We ran r²SCAN + transition-state theory with a kT/h prefactor on oxygen atom at a regular site near the amorphous Al2O3/amorphous InGaZnO4 interface (6.6 Å into the amorphous InGaZnO4 from interface 2, total charge +1, reaction: O-H → H on another O, sought towards the channel's middle) (remark: one path at one site in one model; may include a change elsewhere in the stack; the products have a lower arrangement; not checked against measurements) and found that its decadic logarithm of the ZPVE-corrected rate constant of the reverse reaction in s⁻¹ at 125 °C is 7.0 and its decadic logarithm of the ZPVE-corrected rate constant of the reverse reaction in s⁻¹ at 400 °C is 9.7.
We ran r²SCAN + transition-state theory with a kT/h prefactor on V_O near the a-SiO2/a-InGaZnO4 interface (1.3 Å into the amorphous InGaZnO4 from interface 1, total charge +1, reaction: H in the O vacancy → the vacancy + H on a nearby anion) (remark: one path at one site in one model; the products have a lower arrangement; not checked against measurements) and found that its decadic logarithm of the ZPVE-corrected rate constant of the reverse reaction in s⁻¹ at 125 °C is 8.6 and its decadic logarithm of the ZPVE-corrected rate constant of the reverse reaction in s⁻¹ at 400 °C is 10.6.
When an N dangling bond (backed by two Si) near the interface of nitrided SiO2 on Si0.75Ge0.25(110) strained to Si (0.3 Å into the amorphous SiO2 from interface 2, total charge +1, reaction: N-H → bare N + H in a nearby bond) is calculated with HSE06 + transition-state theory with a kT/h prefactor (remark: one path at one site in one model; the atom ends bonded to another, not bare; the bonds that change differ from those named; a carrier stays in the bands, so the reacting atoms have another charge; not checked against measurements), the decadic logarithm of the ZPVE-corrected rate constant of the reverse reaction in s⁻¹ at 125 °C is -17.8 and the decadic logarithm of the ZPVE-corrected rate constant of the reverse reaction in s⁻¹ at 400 °C is -5.0.
We ran r²SCAN + transition-state theory with a kT/h prefactor on a regular Si-O bond near the interface of SiO2 on the polar faces of GaN (1.3 Å into the amorphous SiO2 from interface 1, the Ga face, (0001), of GaN against SiO2, total charge 0, reaction: Si-O + H2O → Si-OH + H-O) (remark: one path at one site in one model; an end point may not be fully relaxed; more than one step, with one saddle converged; the products have a lower arrangement; not checked against measurements) and found that its decadic logarithm of the ZPVE-corrected rate constant of the reverse reaction in s⁻¹ at 125 °C is -12.9 and its decadic logarithm of the ZPVE-corrected rate constant of the reverse reaction in s⁻¹ at 400 °C is -2.1.
When oxygen vacancy (V_O) in the vicinity of the SiO2/Si(001) interface (0.0 Å into the Si from interface 1, total charge 0, reaction: Si-Si + H2 → Si-H + H-Si) is calculated with r²SCAN + transition-state theory with a kT/h prefactor (remark: one path at one site in one model; the products have a lower arrangement; not checked against measurements), the decadic logarithm of the ZPVE-corrected rate constant of the reverse reaction in s⁻¹ at 125 °C is -6.0 and the decadic logarithm of the ZPVE-corrected rate constant of the reverse reaction in s⁻¹ at 400 °C is 1.9.
When an O vacancy near the interface of amorphous HfO2 on amorphous InGa3Zn2O8 (0.7 Å into the amorphous InGa3Zn2O8 from interface 1, total charge 0, reaction: the O vacancy + H2 → 2 H on its cations) is calculated with r²SCAN+rVV10 + transition-state theory with a kT/h prefactor (remark: one path at one site in one model; an end point may not be fully relaxed; more than one step, with one saddle converged; the products have a lower arrangement; not checked against measurements), the decadic logarithm of the ZPVE-corrected rate constant of the reverse reaction in s⁻¹ at 125 °C is 9.3 and the decadic logarithm of the ZPVE-corrected rate constant of the reverse reaction in s⁻¹ at 400 °C is 11.0.
We ran RPBE + transition-state theory with a kT/h prefactor on a threefold-coordinated As with a dangling bond, bonded to one As, one Ga and one In, near the interface of Al2O3 on the As-terminated In0.5Ga0.5As(001) surface (1.3 Å into the In0.5Ga0.5As from interface 1, the upper As-terminated (001) face of In0.5Ga0.5As against Al2O3, total charge 0, reaction: As-H + H2O → As-OH + H2) (remark: one path at one site in one model; an end point may not be fully relaxed; more than one step, with one saddle converged; the path dips below its end; not checked against measurements) and found that its decadic logarithm of the ZPVE-corrected rate constant of the reverse reaction in s⁻¹ at 125 °C is -2.8 and its decadic logarithm of the ZPVE-corrected rate constant of the reverse reaction in s⁻¹ at 400 °C is 3.8.
We ran r²SCAN+rVV10 + transition-state theory with a kT/h prefactor on trivalent Si center back-bonded to two N atoms and one O atom near the Si(001)/Si4O5N2 interface (4.1 Å into the amorphous Si4O5N2 from interface 1, total charge 0, reaction: Si-H + HF → Si-F + H2) (remark: one path at one site in one model; an end point may not be fully relaxed; more than one step, with one saddle converged; the products have a lower arrangement; not checked against measurements) and found that its decadic logarithm of the ZPVE-corrected rate constant of the reverse reaction in s⁻¹ at 125 °C is -11.9 and its decadic logarithm of the ZPVE-corrected rate constant of the reverse reaction in s⁻¹ at 400 °C is -1.5.
We ran r²SCAN + transition-state theory with a kT/h prefactor on an Ga3≡N• dangling bond near the Si3N4/polar Al0.25Ga0.75N interfaces (0.9 Å into the Al0.25Ga0.75N from interface 2, the N face, (000-1), of Al0.25Ga0.75N against Si3N4, total charge 0, reaction: N• + H2 → N-H + H) (remark: one path at one site in one model; the released atom ends up bonded, not free; not checked against measurements) and found that its decadic logarithm of the ZPVE-corrected rate constant of the reverse reaction in s⁻¹ at 125 °C is 1.2 and its decadic logarithm of the ZPVE-corrected rate constant of the reverse reaction in s⁻¹ at 400 °C is 6.2.
When V_O near the a-Al2O3/a-In3GaZn2O8 interface (2.1 Å into the amorphous Al2O3 from interface 2, total charge +2, reaction: H in the O vacancy + H on a nearby anion → the vacancy + H2) is calculated with HISS + transition-state theory with a kT/h prefactor (remark: one path at one site in one model; not checked against measurements), the decadic logarithm of the ZPVE-corrected rate constant of the reverse reaction in s⁻¹ at 125 °C is 0.8 and the decadic logarithm of the ZPVE-corrected rate constant of the reverse reaction in s⁻¹ at 400 °C is 6.0.
When V_O near the a-Al2O3/a-InGaZn4O7 interface (2.2 Å into the amorphous InGaZn4O7 from interface 1, total charge +2, reaction: H in the O vacancy + H on a nearby anion → the vacancy + H2) is calculated with HSE06 + transition-state theory with a kT/h prefactor (remark: one path at one site in one model; not checked against measurements), the decadic logarithm of the ZPVE-corrected rate constant of the reverse reaction in s⁻¹ at 125 °C is 9.0 and the decadic logarithm of the ZPVE-corrected rate constant of the reverse reaction in s⁻¹ at 400 °C is 10.8.
We ran RPBE + transition-state theory with a kT/h prefactor on an O vacancy near the interface of amorphous HfO2 on amorphous In2O3 (6.5 Å into the amorphous In2O3 from interface 1, total charge 0, reaction: the O vacancy + H2 → 2 H on its cations) (remark: one path at one site in one model; more than one step, with one saddle converged; not checked against measurements) and found that its decadic logarithm of the ZPVE-corrected rate constant of the reverse reaction in s⁻¹ at 125 °C is 6.8 and its decadic logarithm of the ZPVE-corrected rate constant of the reverse reaction in s⁻¹ at 400 °C is 9.5.